{"compound": "Al5P2AsN2", "space_group": "I-4m2", "method": "mBEEF", "E_form [eV/atom]": -0.8}
{"compound": "Co6ZnGaGe4", "space_group": "P6/mmm", "method": "PET-OMat-S (machine-learned potential)", "E_form [eV/atom]": -0.2}
{"compound": "CdHgZnSe3", "space_group": "Cm", "method": "PBEsol", "E_form [eV/atom]": -0.5}
{"compound": "LiTlS", "space_group": "P3m1", "method": "PBEsol", "E_form [eV/atom]": -0.7}
{"compound": "Cd4SeTe3", "space_group": "Pmm2", "method": "r2SCAN", "E_form [eV/atom]": -0.6}
{"compound": "Ca4PdZn", "space_group": "P4/mmm", "method": "r2SCAN", "E_form [eV/atom]": -0.3}
{"compound": "FeGe2", "space_group": "Fmmm", "method": "r2SCAN", "E_form [eV/atom]": 0.1}
{"compound": "Mg2PdSi2", "space_group": "P4/mbm", "method": "r²SCAN+SOC", "E_form [eV/atom]": -0.4}
{"compound": "TiWSe2Te2", "space_group": "P3m1", "method": "rVV10", "E_form [eV/atom]": -0.5}
{"compound": "beta-Nb2C", "space_group": "P-31m", "method": "SOGGA11", "E_form [eV/atom]": -0.7, "lab value": "Nb2C (β): formation enthalpy = -195 kJ/mol (298.15 K)"}
{"compound": "La6As2PSb3", "space_group": "C2/m", "method": "LDA", "remark": "doubtful: it includes the strain energy of another functional's geometry", "E_form [eV/atom]": -1.4}
{"compound": "ScRhPtPd", "space_group": "Pmmm", "method": "r²SCAN+SOC", "E_form [eV/atom]": -0.9}
{"compound": "TaNbVN3", "space_group": "P-6", "method": "HSE06", "remark": "doubtful: it includes the strain energy of another functional's geometry", "E_form [eV/atom]": -1.2}
{"compound": "BaLuF5", "space_group": "P4/mmm", "method": "r2SCAN", "E_form [eV/atom]": -4.3}
{"compound": "Mg2AuAg", "space_group": "Fm-3m", "system": "initial structure: I4/mmm", "method": "HSE06", "remark": "doubtful: it includes the strain energy of another functional's geometry", "E_form [eV/atom]": -0.4}
{"compound": "Zr4CN3", "space_group": "P-3m1", "method": "r²SCAN+SOC", "E_form [eV/atom]": -1.6}
{"compound": "Li2GeF6", "space_group": "P-31m", "method": "mBEEF", "remark": "doubtful: it includes the strain energy of another functional's geometry", "E_form [eV/atom]": -2.9}
{"compound": "Mo3Al2Si4", "space_group": "C2", "method": "HSE06", "remark": "doubtful: it includes the strain energy of another functional's geometry", "E_form [eV/atom]": -0.5}
{"compound": "CsNa2YCl6", "space_group": "R3", "method": "r2SCAN", "E_form [eV/atom]": -2.4}
{"compound": "BaAl2Si2", "space_group": "P-3m1", "method": "PBEsol", "E_form [eV/atom]": -0.3}
{"compound": "Zn2NH", "space_group": "R-3m", "method": "LDA", "E_form [eV/atom]": 0.2}
{"compound": "LiAg", "space_group": "Fd-3m", "method": "rSCAN", "remark": "doubtful: it includes the strain energy of another functional's geometry", "E_form [eV/atom]": -0.1}
{"compound": "W4ZnGeC2", "space_group": "P-6m2", "method": "rSCAN", "E_form [eV/atom]": 0.1}
{"compound": "Nb2SnS3Se3", "space_group": "P3m1", "method": "HSE06+D3(BJ)", "remark": "doubtful: it includes the strain energy of another functional's geometry", "E_form [eV/atom]": -0.8}
{"compound": "TaCuAl", "space_group": "I4mm", "method": "PET-OMAD-S (machine-learned potential)", "E_form [eV/atom]": -0.2}
{"compound": "PdZn2", "space_group": "Fm-3m", "method": "r2SCAN", "E_form [eV/atom]": -0.2}
{"compound": "Ba4Pd3PtTe4", "space_group": "C2", "method": "PBEsol", "E_form [eV/atom]": -1.2}
{"compound": "HfSiC2", "space_group": "Pmn21", "method": "optB86b-vdW", "remark": "doubtful: it includes the strain energy of another functional's geometry", "E_form [eV/atom]": -0.3}
{"compound": "fluorite-type CoSi2", "space_group": "Fm-3m", "method": "optB88-vdW", "E_form [eV/atom]": -0.4, "lab value": "formation enthalpy = -102.93 kJ/mol"}
{"compound": "Ir2InAl", "space_group": "P4/mmm", "method": "RPA@r²SCAN", "E_form [eV/atom]": -0.6}
{"compound": "Sr6Te4SSe", "space_group": "C2/m", "method": "PBEsol", "E_form [eV/atom]": -1.8}
{"compound": "K2SeSO5", "space_group": "P1", "method": "MACE-MPA-0 (machine-learned potential)", "E_form [eV/atom]": -1.6}